Simulation summary

crystal  space group  system  method  result
Mg  Fm-3m  -  LDA  D(E) averaged from about 0.2 eV below to about 0.2 eV above EF 0.472 states/eV per atom
Sn  Pm-3m  -  GGA-PBE  D(E) averaged from about 0.2 eV below to about 0.2 eV above EF 0.595 states/eV per atom; ⟨vF⟩ 13.03 10⁵ m/s
ZrCl  -  sheet, -0.8% in-plane biaxial strain  GGA-PBEsol  D(E) averaged from about 0.2 eV below to about 0.2 eV above EF 0.274 states/eV per atom; elastic strain energy 1.328 meV per atom; mean in-plane stress (σxx + σyy)/2 (negative in compression) -1.134 N/m
Ag2FBr  Amm2  at p = 8 GPa  PBE+D3(BJ)  D(E) averaged from about 0.2 eV below to about 0.2 eV above EF 0.039 states/eV per atom
MnFeCo3Ni3  R-3m  -  r²SCAN  D(E) averaged from about 0.2 eV below to about 0.2 eV above EF 0.648 states/eV per atom; near-EF spin polarization -57.02 %; highest spin magnetic moment among all atomic sites 3.338 μB
HfZrN2  P-6m2  -3% (0001) biaxial strain, out-of-plane dimension fixed  GGA-PBEsol  D(E) averaged from about 0.2 eV below to about 0.2 eV above EF 0.264 states/eV per atom; elastic strain energy 47.64 meV per atom; half-trace of the in-plane stress tensor (compression negative) -23.17 GPa
AgCdO2  R-3m  -  LDA  D(E) averaged from about 0.2 eV below to about 0.2 eV above EF 0.760 states/eV per atom; ⟨vF⟩ 3.679 10⁵ m/s
K2HgSnCl6  P4/mmm  -  LDA  D(E) averaged from about 0.2 eV below to about 0.2 eV above EF 0.074 states/eV per atom
Cd2PbZnO4  Amm2  at p = 6 GPa  r2SCAN+rVV10  D(E) averaged from about 0.2 eV below to about 0.2 eV above EF 0.095 states/eV per atom
HfZr3CN3  P3m1  -  LDA  D(E) averaged from about 0.2 eV below to about 0.2 eV above EF 0.270 states/eV per atom
Pd2LiBi  Fm-3m  -  SCAN  D(E) averaged from about 0.2 eV below to about 0.2 eV above EF 0.412 states/eV per atom; ⟨vF⟩ 7.491 10⁵ m/s
In4Te  P-421c  -  GGA-PBE  D(E) averaged from about 0.2 eV below to about 0.2 eV above EF 0.517 states/eV per atom
HfNbO4  P-4m2  -  AM05  D(E) averaged from about 0.2 eV below to about 0.2 eV above EF 0.650 states/eV per atom
Bi2IrCoO6  P4mm  -  LDA  D(E) averaged from about 0.2 eV below to about 0.2 eV above EF 0.637 states/eV per atom; near-EF spin polarization -51.53 %; highest spin magnetic moment among all atomic sites 1.534 μB
NbVW2  P2/m  under uniaxial strain of +2.4% in the [010] direction  WC  D(E) averaged from about 0.2 eV below to about 0.2 eV above EF 0.796 states/eV per atom; ⟨vF⟩ 4.783 10⁵ m/s
ZrN  Fm-3m  on the lattice of NbN  LDA (VWN)  D(E) averaged from about 0.2 eV below to about 0.2 eV above EF 0.286 states/eV per atom